Computed values

Formula	Space group	Case	Theory	Remark	Result
Bi1 Cs1 Na1 Tl1	R3m	neutral interstitial thallium, 32-atom cell	HSEsol	doubtful	total spin magnetic moment of the cell 0.958 Bohr magnetons
As1 Au1 La1	P3m1	neutral interstitial carbon, 27-atom cell	HSE06	-	density of states within about 0.4 eV of the Fermi energy 0.317 states/eV per atom
Ba1 O6 Pb1 Sn2	Pmm2	neutral oxygen monovacancy (site 4 of 4), 40-atom cell, from the pure elements	WC	doubtful: it includes the strain energy of another functional's geometry	defect formation enthalpy ΔHf 3.83 eV
BiSb3S3Te3	Pm	-	r2SCAN+D3(BJ)	doubtful: the gap is so narrow that the bands may be inverted	effective mass of electrons 0.21 mₑ
AlB2	P6/mmm	Zr substituting for Al, 1 in 18	r2SCAN	doubtful	substitutional energy -1.91 eV
Co1 Cr1 P2	Pmc2₁	-	r2SCAN	-	density of states within about 0.2 eV of the Fermi energy 0.323 states/eV per atom; spin polarization around the Fermi energy -24.01 %; largest on-site spin moment 1.488 Bohr magnetons
Cd1 Ga5 In2 S2 Se6	R3m	close pair	r2SCAN+D4	doubtful: it includes the strain energy of another functional's geometry	pairwise interaction energy ΔE_int (positive = repulsive) -0.749 eV
Mo1 N3 Y1 (010) surface	P2₁/m	3.6 Å film	LDA	doubtful: it includes the strain energy of another functional's geometry	surface formation energy 1.29 J/m2
Co1 Fe4 Mn2 Ni5	Pmm2	-	PBEsol	-	net magnetization 1.23 μ_B/atom
Ba1 Nb1 O6 Pb1 Ti1	I4/mmm	-	MACE-MPA-0 (machine-learned potential)	-	G_VRH 75.29 GPa; Young's modulus E in the Hill approximation 195.1 GPa; highest Gamma-point phonon wavenumber of the calculated cell 619.7 cm-1; E_mix (ref. Pb₂TiNbO₆ and Ba₂TiNbO₆, both P4/mmm) -3.428 meV atom⁻¹; ν_VRH 0.296; polycrystalline longitudinal sound velocity 6.046 km s⁻¹
L10 VRh (110) surface	-	3.8 Å film	r2SCAN	-	density of states within about 0.2 eV of the Fermi energy 1.328 states/eV per atom
MgTaPt2	P4/mmm	-	LDA	-	density of states within about 0.2 eV of the Fermi energy 0.377 states/eV per atom; average Fermi velocity 6.301 10⁵ m/s
In2 S1 Se2	-	tellurium dopant on a selenium site (site 1 of 2) in a sheet, 1 in 8	HSE06	-	valence band maximum below the vacuum level 6.32 eV
Ag1 Au1 Ca6 (100) surface	I4/mmm	10.4 Å film	optB88-vdW	-	density of states within about 0.2 eV of the Fermi energy 0.877 states/eV per atom
Ag3 Sn1	-	thin film exposing the (100) face, about 9 Å thick ({11-20} on the underlying hexagonal axes), with Cu for the outermost Ag	PBEsol	-	workfunction 4.39 eV
Ba1 Cu1 Se3 Y1 (010) surface	P2₁/m	6.1 Å film	HISS	-	calculated smallest valence-to-conduction band gap at the same k-point 2.229 eV
Sc4Pd2AgIn	R-3m	neutral H interstitial, 32-atom cell	r2SCAN	-	density of states within about 0.4 eV of the Fermi energy 0.680 states/eV per atom
α-FeSi₂	-	lithium dopant on an iron site, 1 in 8	PET-OMat-S (machine-learned potential)	-	substitutional energy 1.67 eV
LaAu5	P6/mmm	Zn substituting for Au (6-fold site), 6.67% Zn	r2SCAN+D4	-	density of states within about 0.4 eV of the Fermi energy 0.545 states/eV per atom
Ba2 O3 Zn1	C2/c	arsenic dopant on an oxygen site (site 1 of 4), 1 in 12	HSE06	doubtful: it includes the strain energy of another functional's geometry	substitutional energy 4.84 eV
Na2TiGeO5	P4/nmm	neutral Ti vacancy, 36-atom cell	r2SCAN	doubtful: differences from other cells or methods may come from unequal k-meshes, smearings or other settings	largest on-site spin moment 1.444 Bohr magnetons
Br1 Po1 Rh1	C2/m	-	PET-MAD-S 1.6+D3(BJ) (machine-learned potential)	-	G_VRH 17.60 GPa; Young's modulus E in the Hill approximation 45.61 GPa; ν_VRH 0.296
MgPSe3	-	Si substituting for P in a sheet, 25% Si	r2SCAN	doubtful	workfunction 6.56 eV
Al1 Fe2 Pt3	Cmmm	-	PBEsol	-	density of states within about 0.4 eV of the Fermi energy 0.696 states/eV per atom; spin polarization around the Fermi energy -53.89 %; largest on-site spin moment 2.981 Bohr magnetons
L12 VRh₃	-	chromium dopant on a rhodium site, 1 in 24	r2SCAN	-	density of states within about 0.4 eV of the Fermi energy 0.694 states/eV per atom; spin polarization around the Fermi energy -5.64 %; total spin magnetic moment of the cell 1.816 Bohr magnetons; largest on-site spin moment 2.609 Bohr magnetons
Ca2 Hf1 Sb4 Zr1	P2/m	bismuth dopant on an antimony site (next to 3 Ca, 1 Hf and 2 Zr), 1 in 16	PBEsol	-	density of states within about 0.4 eV of the Fermi energy 0.280 states/eV per atom
Sr3Al2Ge2	-	(010) film, about 7 Å thick, with In for the outermost Al	PBEsol	-	workfunction 3.30 eV
Y3Ag2Al7	C2/m	Ga substituting for Al (6-fold site), 1 in 21	r2SCAN	-	density of states within about 0.4 eV of the Fermi energy 0.335 states/eV per atom
Zr3W3Al2C4	P-3m1	Hf substituting for W (6-fold site), 1 in 12	PBEsol	-	density of states within about 0.4 eV of the Fermi energy 0.354 states/eV per atom
Ba1 Pt1 Zn1	P6₃/mmc	-	OFR2	-	density of states within about 0.4 eV of the Fermi energy 0.433 states/eV per atom
rhombohedral BaTiO₃	-	chromium dopant on a titanium site, 25% Cr	r2SCAN	-	total spin magnetic moment of the cell 2 Bohr magnetons
Hf1 Rh6 Si4	P-6m2	neutral rhodium-on-silicon antisite defect (9-fold site), 33-atom cell, from the pure elements	r2SCAN+SOC	-	defect formation enthalpy ΔHf 5.69 eV